[r2SCAN] amorphous In-Zn oxide (In:Zn = 1:5), Zn atom (bonded to 4 O; 2.71 Å from the defect) at interstitial H (charge -1; as a hydroxyl; nearest metals Zn at 2.3 Å, Zn at 2.3 Å, Zn at 2.6 Å, Zn at 2.7 Å and Zn at 2.9 Å) (remark: not checked against measurements; a learned potential made the glass; it may ionize in a larger cell; metals trap two of the electrons, and in HSE06 such forms are almost never as stable as charge +1; without the cell's charged background, about 0.2 eV higher per unit of positive charge; with the core hole its sign may differ): initial-state Zn 1s binding energy relative to the average for zinc in the defect-free film = -0.07 eV, initial-state Zn 1s core-level binding energy shift relative to the same atom in the defect-free structure = -0.07 eV
[r2SCAN] InGaZnO4 in the amorphous phase, Zn atom (bonded to 4 O; 3.91 Å from the defect) at an O vacancy holding one H (charge +1; as H on metal; the missing O was bonded to 1 Ga and 2 Zn; nearest metals Ga at 1.7 Å, Zn at 2.2 Å, Zn at 2.3 Å, Ga at 3.2 Å and Ga at 3.4 Å) (remark: not checked against measurements; a learned potential made the glass; without the cell's charged background, about 0.2 eV higher per unit of positive charge; with the core hole its sign may differ): initial-state Zn 1s binding energy relative to the average for zinc in the defect-free film = -0.37 eV, initial-state Zn 1s core-level binding energy shift relative to the same atom in the defect-free structure = 0.05 eV
[r2SCAN] amorphous Ga-Zn oxide (Ga:Zn = 1:5), Zn atom (bonded to 4 O; to 5 O without the defect; 2.69 Å from the defect) at an O vacancy holding one H (charge -1; as H on metal; the missing O was bonded to 4 Zn; nearest metals Zn at 1.8 Å, Zn at 1.8 Å, Zn at 2.2 Å, Zn at 2.7 Å and Zn at 3.3 Å) (remark: not checked against measurements; a learned potential made the glass; metals trap two of the electrons, and in HSE06 such forms are almost never as stable as charge +1; without the cell's charged background, about 0.2 eV higher per unit of positive charge; with the core hole its sign may differ): initial-state Zn 1s binding energy relative to the average for zinc in the defect-free film = 0.05 eV, initial-state Zn 1s core-level binding energy shift relative to the same atom in the defect-free structure = 0.24 eV
[r2SCAN] amorphous multicomponent oxide with In, Ga and Zn cations in a mole ratio of 1:1:2, Zn atom (bonded to 5 O; 3.52 Å from the defect) at an O vacancy holding one H (charge +1; as H on metal; the missing O was bonded to 2 In and 2 Zn; nearest metals Zn at 1.9 Å, In at 2.1 Å, In at 2.5 Å, Zn at 3.0 Å and Ga at 3.4 Å) (remark: not checked against measurements; a learned potential made the glass; without the cell's charged background, about 0.2 eV higher per unit of positive charge; with the core hole its sign may differ): initial-state Zn 1s binding energy relative to the average for zinc in the defect-free film = -0.24 eV, initial-state Zn 1s core-level binding energy shift relative to the same atom in the defect-free structure = 0.02 eV
[r2SCAN] amorphous In-Ga-Zn oxide (In:Ga:Zn = 1:3:6), Zn atom (bonded to 4 O; 3.28 Å from the defect) at interstitial H (charge -1; as H on metal; nearest metals Ga at 1.6 Å, Ga at 2.3 Å, Zn at 2.6 Å, Zn at 3.1 Å and Zn at 3.3 Å) (remark: not checked against measurements; a learned potential made the glass; usually not the lowest form at this charge; without the cell's charged background, about 0.2 eV higher per unit of positive charge; with the core hole its sign may differ): initial-state Zn 1s binding energy relative to the average for zinc in the defect-free film = -0.37 eV, initial-state Zn 1s core-level binding energy shift relative to the same atom in the defect-free structure = -0.37 eV
[r2SCAN] amorphous In-Zn oxide (In:Zn = 1:3), Zn atom (neighbours O at 1.95, 2.00 and 2.05 Å; H at 1.69 Å; nearest metal Zn at 2.93 Å; 1.69 Å from the defect) at interstitial H (charge -1; as H on metal; nearest metals Zn at 1.7 Å, In at 1.9 Å, Zn at 2.6 Å, Zn at 2.8 Å and Zn at 3.2 Å) (remark: not checked against measurements; a learned potential made the glass; usually not the lowest form at this charge; without the cell's charged background, about 0.2 eV higher per unit of positive charge; with the core hole its sign may differ): initial-state Zn 1s binding energy relative to the average for zinc in the defect-free film = 0.24 eV, initial-state Zn 1s core-level binding energy shift relative to the same atom in the defect-free structure = 0.35 eV
[r2SCAN] amorphous multicomponent oxide with In, Ga and Zn cations in a mole ratio of 1:1:4, Zn atom (bonded to 4 O; 3.23 Å from the defect) at interstitial H (charge +1; as a hydroxyl; nearest metals Ga at 2.5 Å, Zn at 2.5 Å, Zn at 2.6 Å, Zn at 2.7 Å and In at 2.8 Å) (remark: not checked against measurements; a learned potential made the glass; without the cell's charged background, about 0.2 eV higher per unit of positive charge; with the core hole its sign may differ): initial-state Zn 1s binding energy relative to the average for zinc in the defect-free film = -0.35 eV, initial-state Zn 1s core-level binding energy shift relative to the same atom in the defect-free structure = 0.01 eV
[r2SCAN] amorphous oxide of In and Zn in the atomic ratio 1:2, Zn atom (bonded to 4 O; 2.57 Å from the defect) at interstitial H (charge +1; as a hydroxyl; nearest metals Zn at 2.5 Å, Zn at 2.6 Å, In at 2.6 Å, In at 2.6 Å and Zn at 2.8 Å) (remark: not checked against measurements; a learned potential made the glass; without the cell's charged background, about 0.2 eV higher per unit of positive charge; with the core hole its sign may differ): initial-state Zn 1s binding energy relative to the average for zinc in the defect-free film = 0.12 eV, initial-state Zn 1s core-level binding energy shift relative to the same atom in the defect-free structure = 0.17 eV
[r2SCAN] amorphous multicomponent oxide with In, Ga and Zn cations in a mole ratio of 3:1:2, Zn atom (bonded to 4 O; 3.05 Å from the defect) at an O vacancy holding one H (charge -1; as H on metal; the missing O was bonded to 2 In and 2 Zn; nearest metals In at 1.3 Å, In at 1.7 Å, In at 2.8 Å, Zn at 3.8 Å and Ga at 3.8 Å) (remark: not checked against measurements; a learned potential made the glass; metals trap two of the electrons, and in HSE06 such forms are almost never as stable as charge +1; without the cell's charged background, about 0.2 eV higher per unit of positive charge; with the core hole its sign may differ): initial-state Zn 1s binding energy relative to the average for zinc in the defect-free film = -0.26 eV, initial-state Zn 1s core-level binding energy shift relative to the same atom in the defect-free structure = -0.02 eV
[r2SCAN] amorphous multicomponent oxide with In, Ga and Zn cations in a mole ratio of 5:1:6, Zn atom (bonded to 4 O; 2.56 Å from the defect) at interstitial H (charge +1; as a hydroxyl; nearest metals Zn at 2.6 Å, In at 2.7 Å, In at 2.7 Å, In at 2.9 Å and Zn at 2.9 Å) (remark: not checked against measurements; a learned potential made the glass; without the cell's charged background, about 0.2 eV higher per unit of positive charge; with the core hole its sign may differ): initial-state Zn 1s binding energy relative to the average for zinc in the defect-free film = -0.09 eV, initial-state Zn 1s core-level binding energy shift relative to the same atom in the defect-free structure = 0.20 eV
[r2SCAN] amorphous multicomponent oxide with In, Ga and Zn cations in a mole ratio of 4:2:3, Zn atom (bonded to 5 O; to 4 O without the defect; 3.52 Å from the defect) at an O vacancy (charge +2; the missing O was bonded to 2 In, 1 Ga and 1 Zn; nearest metals Zn at 1.8 Å, Ga at 2.5 Å, In at 2.6 Å, In at 2.7 Å and Zn at 3.5 Å) (remark: not checked against measurements; a learned potential made the glass; the structure isn't a minimum in HSE06; without the cell's charged background, about 0.2 eV higher per unit of positive charge; with the core hole its sign may differ): initial-state Zn 1s binding energy relative to the average for zinc in the defect-free film = -0.44 eV, initial-state Zn 1s core-level binding energy shift relative to the same atom in the defect-free structure = -0.80 eV
[r2SCAN] amorphous multicomponent oxide with In, Ga and Zn cations in a mole ratio of 2:1:1, Zn atom (bonded to 4 O; 2.53 Å from the defect) at interstitial H (charge -1; as H on metal; nearest metals Ga at 1.8 Å, In at 2.0 Å, Zn at 2.5 Å, In at 3.1 Å and Ga at 3.2 Å) (remark: not checked against measurements; a learned potential made the glass; usually not the lowest form at this charge; without the cell's charged background, about 0.2 eV higher per unit of positive charge; with the core hole its sign may differ): initial-state Zn 1s binding energy relative to the average for zinc in the defect-free film = 0.14 eV, initial-state Zn 1s core-level binding energy shift relative to the same atom in the defect-free structure = -0.09 eV
[r2SCAN] amorphous In-Ga-Zn oxide (In:Ga:Zn = 3:1:1), Zn atom (bonded to 4 O; 3.43 Å from the defect) at interstitial H (charge -1; as H on metal; nearest metals Zn at 1.7 Å, In at 1.9 Å, Zn at 2.5 Å, Ga at 3.0 Å and In at 3.1 Å) (remark: not checked against measurements; a learned potential made the glass; usually not the lowest form at this charge; without the cell's charged background, about 0.2 eV higher per unit of positive charge; with the core hole its sign may differ): initial-state Zn 1s binding energy relative to the average for zinc in the defect-free film = 0.03 eV, initial-state Zn 1s core-level binding energy shift relative to the same atom in the defect-free structure = -0.13 eV
[r2SCAN] amorphous multicomponent oxide with In, Ga and Zn cations in a mole ratio of 2:1:3, Zn atom (bonded to 5 O; 3.39 Å from the defect) at interstitial H (charge -1; as a hydroxyl; nearest metals Zn at 2.5 Å, Zn at 2.6 Å, In at 2.7 Å, In at 2.9 Å and Zn at 2.9 Å) (remark: not checked against measurements; a learned potential made the glass; it may ionize in a larger cell; metals trap two of the electrons, and in HSE06 such forms are almost never as stable as charge +1; without the cell's charged background, about 0.2 eV higher per unit of positive charge; with the core hole its sign may differ): initial-state Zn 1s binding energy relative to the average for zinc in the defect-free film = -0.34 eV, initial-state Zn 1s core-level binding energy shift relative to the same atom in the defect-free structure = 0.20 eV
[r2SCAN] amorphous multicomponent oxide with In, Ga and Zn cations in a mole ratio of 1:3:2, Zn atom (bonded to 5 O; to 3 O without the defect; 2.40 Å from the defect) at an O vacancy (charge +2; the missing O was bonded to 1 In, 1 Ga and 1 Zn; nearest metals Zn at 2.4 Å, In at 2.5 Å, Ga at 2.8 Å, Zn at 3.1 Å and Zn at 3.3 Å) (remark: not checked against measurements; a learned potential made the glass; without the cell's charged background, about 0.2 eV higher per unit of positive charge; with the core hole its sign may differ): initial-state Zn 1s binding energy relative to the average for zinc in the defect-free film = 0.38 eV, initial-state Zn 1s core-level binding energy shift relative to the same atom in the defect-free structure = -0.28 eV